| Formula | System | Theory | Remark | Result |
|---|---|---|---|---|
| adsorbate-free Si(001)-(2×1) | reaction SiH3CH3(g) → SiH2CH3* + H* (dissociative adsorption) at facing atoms of two dimer rows (bare Si and bare Si), surface cell area 2.36 nm² | transition-state theory on rev-vdW-DF2//r2SCAN+rVV10 | r2SCAN+rVV10 missed its lab check on barriers; a lower path may exist; a state with two lone dangling bonds may have a lower, spin-polarized form | log10 of the number of barrier crossings per second per free site from the gas at 1 Torr, 400 °C 4.7; log10 of the number of barrier crossings per second per free site from the gas at 1 Torr, 600 °C 4.0; log10 of the number of barrier crossings per second per free site from the gas at 1 Torr, 800 °C 3.6; log10 of the number of barrier crossings per second per free site from the gas at 1 Torr, 1000 °C 3.4; log10 k (s⁻¹) for barrier crossing from the adsorbed state, 400 °C 11.7; log10 k (s⁻¹) for barrier crossing from the adsorbed state, 600 °C 11.8 |
| hydroxylated α-cristobalite SiO₂(101) with 4.9 single silanols per nm² | reaction O-H* + SiCl4 → O-SiCl3* + HCl (first ligand exchange), surface cell area 1.63 nm² | transition-state theory on RPBE//r2SCAN+rVV10 | r2SCAN+rVV10 missed its lab check on barriers | log10 of the number of barrier crossings per second per free site from the gas at 1 Torr, 100 °C -18.6; log10 of the number of barrier crossings per second per free site from the gas at 1 Torr, 200 °C -14.5; log10 of the number of barrier crossings per second per free site from the gas at 1 Torr, 300 °C -11.8; log10 of the number of barrier crossings per second per free site from the gas at 1 Torr, 400 °C -9.9 |